Calculated properties

At the rev-vdW-DF2 level, Ga6SSe5 (Cm, No. 8) shows a m_h* (harmonic average over directions) of 0.220 m_e.